Simulation summary

1. D88 Zr5Si3, Ta_Zr (8-fold site), 1-in-20 replacement: HSE12 density of states within about 0.4 eV of the Fermi level 0.336 states/eV per atom
2. CaRu4Ge6 [I-42m], (100) surface, film 9.7 angstroms in thickness: r2SCAN meta-GGA work function 4.1 eV
3. Ir3Co [Imm2], (100) surface, 8.1 Å film: HSE06 hybrid DFT calculated band gap 0.0 eV
4. Mn2CoO6 [C2/m], 2D form, 1 ML: HSEsol (remark: not the ground state) net magnetic moment 0.8 μB/atom